{"formula": "Zn₃Cs₂N₂S", "sg": "P1̄", "xc": "r2SCAN", "density ρ [g/cc]": 4.27, "formation energy with respect to competing phases [meV/atom]": 60, "cohesive energy [eV atom⁻¹]": 2.71}
{"formula": "BePt₂", "sg": "Cmcm", "xc": "r2SCAN", "density ρ [g/cc]": 17.11, "formation energy with respect to competing phases [meV/atom]": 40, "cohesive energy [eV atom⁻¹]": 5.60, "density of states at the Fermi energy [per eV per atom]": 0.47}
{"formula": "Ca₂CsBr₅", "sg": "I4/mcm", "xc": "r2SCAN", "density ρ [g/cc]": 3.87, "formation energy with respect to competing phases [meV/atom]": 51, "cohesive energy [eV atom⁻¹]": 3.66}
{"formula": "RbCaH3", "sg": "Pm-3m", "xc": "r²SCAN+rVV10", "density ρ [g/cc]": 2.36, "formation energy with respect to competing phases [meV/atom]": 13, "cohesive energy [eV atom⁻¹]": 2.53}
{"formula": "Na5LiSi2O7", "sg": "P-1", "xc": "r2SCAN", "density ρ [g/cc]": 2.70, "formation energy with respect to competing phases [meV/atom]": 17, "cohesive energy [eV atom⁻¹]": 4.83}
{"formula": "CuRbF₄", "sg": "I4/mcm", "xc": "r2SCAN", "density ρ [g/cc]": 4.33, "formation energy with respect to competing phases [meV/atom]": -19, "cohesive energy [eV atom⁻¹]": 3.56}
{"formula": "NiPd2Be3", "sg": "P4/mmm", "xc": "r2SCAN", "density ρ [g/cc]": 8.01, "formation energy with respect to competing phases [meV/atom]": 15, "cohesive energy [eV atom⁻¹]": 4.56, "density of states at the Fermi energy [per eV per atom]": 0.28}
{"formula": "SrHgO2", "sg": "P63/mmc", "xc": "r2SCAN", "density ρ [g/cc]": 6.72, "cohesive energy [eV atom⁻¹]": 3.77}
{"formula": "Ca₂SiO₅H₂", "sg": "Pbca", "experiment": "density 2.8 g/cm³ (α-dicalcium silicate hydrate, orthorhombic)", "xc": "r2SCAN", "density ρ [g/cc]": 2.74, "formation energy with respect to competing phases [meV/atom]": -4, "cohesive energy [eV atom⁻¹]": 5.42}
{"formula": "V₃Na₂O₆", "sg": "C2/m", "xc": "PBE", "density ρ [g/cc]": 4.10, "formation energy with respect to competing phases [meV/atom]": 13, "cohesive energy [eV atom⁻¹]": 5.56, "density of states at the Fermi energy [per eV per atom]": 0.27}
{"formula": "CrSrKF₆", "sg": "P31c", "xc": "r²SCAN+U", "density ρ [g/cc]": 3.91, "formation energy with respect to competing phases [meV/atom]": 23}
{"formula": "Heusler ScPd2Sn", "sg": "Fm-3m", "xc": "PBE", "density ρ [g/cc]": 8.74, "formation energy with respect to competing phases [meV/atom]": -73, "cohesive energy [eV atom⁻¹]": 4.54, "density of states at the Fermi energy [per eV per atom]": 0.47}
{"formula": "AlZr₂", "sg": "Fddd", "experiment": "AlZr2 (phase not stated): density 5.654 g/cm³ (X-ray density)", "xc": "PBE", "density ρ [g/cc]": 5.62, "formation energy with respect to competing phases [meV/atom]": 119, "cohesive energy [eV atom⁻¹]": 5.53, "density of states at the Fermi energy [per eV per atom]": 0.96}
{"formula": "VF₂", "sg": "I4₁/amd", "experiment": "VF2 (P42/mnm): density 3.96 g/cm³ (293 K)", "xc": "r²SCAN+U", "density ρ [g/cc]": 3.67, "formation energy with respect to competing phases [meV/atom]": 73}
{"formula": "Mn₂NaAs₂", "sg": "P4mm", "xc": "r2SCAN", "density ρ [g/cc]": 3.99, "formation energy with respect to competing phases [meV/atom]": 129, "cohesive energy [eV atom⁻¹]": 3.11, "density of states at the Fermi energy [per eV per atom]": 0.60}
{"formula": "half-Heusler NiScSb", "xc": "r2SCAN", "density ρ [g/cc]": 6.67, "formation energy with respect to competing phases [meV/atom]": -239, "cohesive energy [eV atom⁻¹]": 4.73}
{"formula": "Fe₄TiAs₂", "sg": "P4₂/mnm", "xc": "r2SCAN", "density ρ [g/cc]": 7.36, "formation energy with respect to competing phases [meV/atom]": 134, "cohesive energy [eV atom⁻¹]": 4.36, "density of states at the Fermi energy [per eV per atom]": 0.63}
{"formula": "Bi₄Pt₃Th₃", "sg": "I4̄3d", "xc": "r²SCAN+rVV10", "density ρ [g/cc]": 13.84, "formation energy with respect to competing phases [meV/atom]": -142, "cohesive energy [eV atom⁻¹]": 5.80}
{"formula": "Ag2CaO4", "sg": "I41/a", "xc": "PBE", "density ρ [g/cc]": 5.76, "formation energy with respect to competing phases [meV/atom]": -55, "cohesive energy [eV atom⁻¹]": 3.75}
{"formula": "NbIBr3", "sg": "C2/m", "xc": "r²SCAN+rVV10", "density ρ [g/cc]": 4.96, "formation energy with respect to competing phases [meV/atom]": 32, "cohesive energy [eV atom⁻¹]": 3.45}
{"formula": "MnHfO3", "sg": "R-3", "xc": "r2SCAN", "density ρ [g/cc]": 7.71, "formation energy with respect to competing phases [meV/atom]": 45, "cohesive energy [eV atom⁻¹]": 6.61}
{"formula": "C₂H₄O₂Se₂", "sg": "P2₁", "xc": "r²SCAN+D4", "density ρ [g/cc]": 2.29, "formation energy with respect to competing phases [meV/atom]": 267}
{"formula": "Co3O2(BO3)", "sg": "Pbam", "xc": "r²SCAN+rVV10", "density ρ [g/cc]": 5.50, "formation energy with respect to competing phases [meV/atom]": 53, "cohesive energy [eV atom⁻¹]": 5.59}
{"formula": "WTe₂", "sg": "Pnma", "experiment": "WTe2 (Pmn21): density 9.4 g/cm³", "xc": "r2SCAN", "density ρ [g/cc]": 8.72, "formation energy with respect to competing phases [meV/atom]": -66, "cohesive energy [eV atom⁻¹]": 4.29, "density of states at the Fermi energy [per eV per atom]": 0.11}